Calculated properties

Cu₃WAs₂ (copper tungsten arsenide) (P4̄m2), on the lattice of CrCu3As2 / PET-OMat-S (machine-learned potential) / lowest zone-center optical phonon frequency (negative if imaginary) 66.88 cm-1
Ba₂PI (P3̄m1) / r2SCAN / lowest zone-center optical phonon frequency (negative if imaginary) 47.61 cm-1
Heusler LuPd₂Sn / HSE06 / lowest zone-center optical phonon frequency (negative if imaginary) 67.97 cm-1
CaSiTeO₆ (P6̄c2) / PBEsol / lowest zone-center optical phonon frequency (negative if imaginary) 61.42 cm-1 / average high-frequency dielectric constant 3.489 / zero-frequency electronic refractive index (directional average) 1.868 / linear birefringence (e-ray index minus o-ray index) -0.179
Cd3ZnS2Te2 (P3m1) / PBEsol / lowest zone-center optical phonon frequency (negative if imaginary) 23.45 cm-1
InGaAsSb (Pmm2), -1.5% uniaxial strain along [100] / MACE-MPA-0+D3(BJ) (machine-learned potential) / lowest zone-center optical phonon frequency (negative if imaginary) 34.18 cm-1
CuAu-ordered copper aluminum selenide (P4̄m2) / rev-vdW-DF2 / lowest zone-center optical phonon frequency (negative if imaginary) 36.55 cm-1
Ti-Mo compound TiMo₂ (Cmmm), on the lattice of TiNb2 / PBEsol / lowest zone-center optical phonon frequency (negative if imaginary) 113.7 cm-1
Ta-Rh-Co compound TaRhCo (P6₃/mmc), -1.5% biaxial strain in the (0001) plane / PBEsol / lowest zone-center optical phonon frequency (negative if imaginary) 75.04 cm-1
Pt-Pd compound Pt₃Pd (Pm3̄m) / EAM (force field) / lowest zone-center optical phonon frequency (negative if imaginary) 103.2 cm-1
fluorite calcium difluoride, -1% uniaxial strain along [110] / r2SCAN / lowest zone-center optical phonon frequency (negative if imaginary) 257.5 cm-1 / average high-frequency dielectric constant 2.194 / zero-frequency electronic refractive index (directional average) 1.481; vs expt.: unstrained CaF2 (Fm-3m): electronic permittivity = 2.056 (at visible frequencies), refractive index = 1.4 (at 4000 nm)
ZrS₂ (zirconium disulphide) (R3̄m) / rVV10 / lowest zone-center optical phonon frequency (negative if imaginary) 139.6 cm-1 / mean κ_lat (T = 300 K) 8.415 W/m·K / lattice thermal conductivity perpendicular to the c axis at 300 K 11.42 W/m·K / mean phonon thermal conductivity κph at 300 K, excluding phonon-isotope scattering 8.517 W/m·K; vs expt.: ZrS2 (P-3m1): thermal conductivity = 2.22 W/(m K)
RbNaMgO₂ (rubidium sodium magnesium oxide) (C2/c), +1.5% biaxial strain in the (001) plane / r2SCAN+D3(BJ) / lowest zone-center optical phonon frequency (negative if imaginary) 59.84 cm-1 / average high-frequency dielectric constant 2.832 / zero-frequency electronic refractive index (directional average) 1.683
NaLiPdF₆ (sodium lithium palladium fluoride) (P312) / PBEsol / lowest zone-center optical phonon frequency (negative if imaginary) 108.6 cm-1 / average high-frequency dielectric constant 2.465 / zero-frequency electronic refractive index (directional average) 1.570 / linear birefringence (e-ray index minus o-ray index) -0.097
TeO3 (R-3c), -4.5% biaxial strain in the (11-20) plane / r2SCAN / lowest zone-center optical phonon frequency (negative if imaginary) 219.6 cm-1 / average high-frequency dielectric constant 4.384 / zero-frequency electronic refractive index (directional average) 2.094
YCu₂Si (yttrium copper silicide) (P6₃/mmc) / HSE06 / lowest zone-center optical phonon frequency (negative if imaginary) 101.1 cm-1
Au₄Si (gold silicide) (I4̄2m), -4.5% uniaxial strain along [110] / SG4 / lowest zone-center optical phonon frequency (negative if imaginary) 29.08 cm-1
InGeTe₂ (R3̄m), -1.5% biaxial strain in the (0001) plane / HSE06 / lowest zone-center optical phonon frequency (negative if imaginary) 53.36 cm-1
RbScO₂ (rubidium scandium oxide) (P6₃/mmc), at 6 GPa / LDA / lowest zone-center optical phonon frequency (negative if imaginary) 84.21 cm-1
InB₃N₄ (Pm) / HSE06 / lowest zone-center optical phonon frequency (negative if imaginary) 146.6 cm-1
Hf₄Te₃Se (C2) / PET-OMat-S (machine-learned potential) / lowest zone-center optical phonon frequency (negative if imaginary) 64.31 cm-1
L12-ordered CrPt₃, +1.5% biaxial strain in the (001) plane, other dimensions held / PBEsol / lowest zone-center optical phonon frequency (negative if imaginary) 114.1 cm-1
MgNbGa2 (P4/mmm) / PBEsol / lowest zone-center optical phonon frequency (negative if imaginary) 139.1 cm-1 / phonon contribution to the basal-plane electrical resistivity at 300 K 26.56 μΩ cm / c-axis resistivity due to electron-phonon scattering at 300 K 19.16 μΩ cm / e-ph coupling constant 0.682 / average distance an electron travels between collisions at 300 K 5.238 nm
Hg₂Zn₃S₅ (mercury zinc sulfide) (R3m) / LDA / lowest zone-center optical phonon frequency (negative if imaginary) 23.42 cm-1